gas-phase bond fission of IrOBr yielding IrBr + O / CCSD(T)//ωB97X-D3(BJ) (remark: not checked against measurements; some of this molecule's thresholds have a large triples correction; spin-contaminated) / dissociation energy at 0 K 5.34 eV
gas-phase dissociation ZnEtI → ZnI + C2H5 / r2SCAN-D4//ωB97X-D3(BJ) (remark: not checked against measurements) / dissociation energy at 0 K 2.59 eV
the gas-phase dissociation C2F3Br → CFBrCF + F, parent molecule: bromotrifluoroethylene / PBE0-D3(BJ)//ωB97X-D3(BJ) (remark: not checked against measurements) / dissociation energy at 0 K 5.31 eV
the gas-phase dissociation TiF(OH)2 → TiF(OH) + OH / ωB97M-V//ωB97X-D3(BJ) (remark: not checked against measurements) / dissociation energy at 0 K 5.11 eV
gas-phase dissociation Ir(acac)(chd) → Ir(chd) + acac, acac: acetylacetonato, chd: 1,3-cyclohexadiene / r2SCAN-D4//ωB97X-D3(BJ) (remark: not checked against measurements) / dissociation energy at 0 K 5.16 eV
gas-phase bond fission of YOBr yielding YBr + O / CCSD(T)//ωB97X-D3(BJ) (remark: not checked against measurements) / dissociation energy at 0 K 6.60 eV
gas-phase dissociation InMe2Br → InMe2 + Br / ωB97M-V//ωB97X-D3(BJ) (remark: not checked against measurements) / dissociation energy at 0 K 3.76 eV
gas-phase dissociation BH2(SMe) → BH2 + SMe / B2GP-PLYP-D3(BJ)//ωB97X-D3(BJ) (remark: not checked against measurements) / dissociation energy at 0 K 4.67 eV